Computed values

We ran PW91 on InGa4P2Sb3 [No. 160] and found that its DOS near E_F (about ±0.2 eV) is 0.031 states/eV per atom.
We ran GGA-PBE on Co2IrPd2Si5 [P4mm] (at 3 GPa) and found that its DOS near E_F (about ±0.2 eV) is 0.570 states/eV per atom.
We ran GGA-PBEsol on Ba2FeNbO6 (barium iron niobium oxide) [No. 123] (+0.75% biaxial strain parallel to (001)) and found that its DOS near E_F (about ±0.2 eV) is 0.262 states/eV per atom, its spin polarization P close to the Fermi level is -41.77 %, its maximum local spin moment is 3.396 μB, its elastic strain energy is 1.120 meV/atom and its average in-plane normal stress (+ tensile, − compressive) is 2.001 GPa.
We ran WC on an isolated sheet of MnFeSSe (remark: doubtful) and found that its DOS near E_F (about ±0.2 eV) is 0.492 states/eV per atom, its spin polarization P close to the Fermi level is -8.04 % and its maximum local spin moment is 2.419 μB.